Simulation summary

PBEsol gives Ta substituting for Hf (site 2 of 2) in HfAs (R3m) (1 in 14) a density of states N(E) averaged over approximately EF ± 0.4 eV of 0.371 states/eV per atom.
r²SCAN gives a Li dopant on a Mg site (site 1 of 2) in Ag1 Mg3 Pt12 (P4/mmm) (1 out of 6) a density of states N(E) averaged over approximately EF ± 0.4 eV of 0.731 states/eV per atom.
LDA gives a Pb dopant on a Sn site (site 2 of 2) in ordered Sn₀.₆Ge₀.₄Se₂ (P3̄m1) (1 out of 9) a density of states N(E) averaged over approximately EF ± 0.4 eV of 0.410 states/eV per atom.
AM05 gives Hf substituting for Ta (site 3 of 4) in Ta4NbN5 (Cm) (1 in 12) a density of states N(E) averaged over approximately EF ± 0.4 eV of 0.231 states/eV per atom.
r²SCAN gives Al8 La1 Mn4 (I4/mmm) (remark: not the ground state) a density of states N(E) averaged over approximately EF ± 0.4 eV of 0.503 states/eV per atom, a spin polarization near the Fermi level of -39.33 % and a largest single-site spin moment (m_max) of 3.086 μB.
SG4 gives Al2 C4 Nb5 Ti1 (P3̄m1) a density of states N(E) averaged over approximately EF ± 0.4 eV of 0.293 states/eV per atom.
MS1 predicts that ordered In₂S₁.₅SeTe₀.₅ (Cm) has a density of states N(E) averaged over approximately EF ± 0.4 eV of 0.063 states/eV per atom.
HSEsol gives a neutral Ir vacancy (next to 8 Hf, 4 Ir and 2 Rh) in Hf6Ir5Rh (P-1) (24-atom cell) a density of states N(E) averaged over approximately EF ± 0.4 eV of 0.394 states/eV per atom.